First-principles data

According to r2SCAN+rVV10 with HSE06 band edges, a gallium dopant on an antimony site (Ga_Sb) in stibnite diantimony trisulfide (4c Wyckoff site, 5 S neighbors, mean distance 2.70 Å) (remark: a lower state may be missing) has a zero phonon line (hole capture at charge -2) of 1.35 eV, a relaxation energy (hole capture at charge -2) of 0.69 eV, a mean phonon energy (hole capture at charge -2) of 17 meV, a lower bound on the Huang Rhys factor (hole capture at charge -2) of 39.4, a classical barrier to nonradiative capture (hole capture at charge -2) of 0.16 eV and an emission width at 300 K (hole capture at charge -2) of 0.45 eV.
According to r2SCAN+rVV10, the reaction O-H* + Si2Cl6 + H2O → O-Si(SiCl3)Cl2* + HCl + H2O (first ligand exchange; SiCl3 = trichlorosilyl) on α-cristobalite SiO2(101) with a single-silanol density of 4.9 nm⁻² (1.63 nm² supercell) has a change in the cell's outward dipole (after the step, with any gaseous product gone, from the surface before the step) of 0.07 e Å.
At the GGA-PBEsol level, the band of the bend of NH bonded to three Al (the lower in wavenumber of 2 such; 3 modes per cell) at the reacting site before the step O-H* + MoO2Cl2 → O-MoO2Cl* + HCl on AlN(10-10), with one OH on each top Al and one H on each top N (0.9 nm² cell) shows a harmonic wavenumber (intensity-weighted mean) of 932 cm-1.
According to rev-vdW-DF2, the decomposition of adsorbed SiF4 to adsorbed SiF3 and adsorbed F on silicon-terminated Mo3Si(110) with 14.8 preadsorbed silicon atoms per square nanometer (surface cell area 1.35 nm²) (remark: the layer has a lower arrangement that the search missed) has a F-Si distance in the transition state (breaking bond) of 1.87 Å, a magnitude of the transition state's imaginary frequency (rigid slab) of 110 cm-1, a net Bader charge on the adsorbate in the transition state of -0.67 e and a zero-point correction to the forward barrier of -0.05 eV.
According to r2SCAN ΔSCF on r2SCAN+rVV10 geometries, a C atom (bonded to 3 H and B, and to Ti of the surface; one of 2 alike) of intact adsorbed BMe3 on bare TiN(100) (coverage 0.86 per nm²) (remark: not checked against measurements) has an initial-state part of the C 1s shift (relative to C bonded to 3 H and B in gaseous BMe3, after adding the adsorbate-free surface's work function) of -0.08 eV.
According to PBEsol on r2SCAN geometries, an extra Pd atom in amorphous Ru50Ti50 (relaxed from the largest voids, mean over sites) (remark: not checked against measurements; a learned potential made the glass) has a solution energy (against bulk Pd) of -0.36 eV and a solution energy at the easiest hop's saddle (against bulk Pd) of 0.93 eV.
According to DD-r2SCAN, Mg on Si's site next to interstitial F in 4H-SiC (P63mc) (in its lowest form at each charge) (remark: not checked against measurements) has a relaxation volume (charge -1, Fermi level at the valence band top) of 16.0 Å³, a relaxation volume (charge -1, Fermi level at the conduction band bottom) of 15.5 Å³, a slope of the formation energy with tensile biaxial strain in the (001) plane (charge -1, Fermi level at the valence band top) of -303 meV/%, a slope of the formation energy with tensile strain under uniaxial stress along [100] (charge -1, Fermi level at the valence band top, minimum over orientations) of -122 meV/% and a slope of the formation energy with tensile strain under uniaxial stress along [100] (charge -1, Fermi level at the valence band top, maximum over orientations) of -120 meV/%.
According to r2SCAN on HSE06 geometries, a phosphorus–vacancy defect pair (P_Si–V_Zr) in zircon (ZrSiO4) (charge 0, spin 1/2, about C1 symmetry, nucleus: O with 1 Si at 1.70 Å and 1 Zr at 2.38 Å, with the most spin) (remark: this charge is never the stable one; in a test radical the isotropic part was over 25% off the all-electron value) has an isotropic ¹⁷O hyperfine coupling a of -89.6 MHz and an axial ¹⁷O hyperfine coupling b (A∥ = a + 2b) of -123 MHz.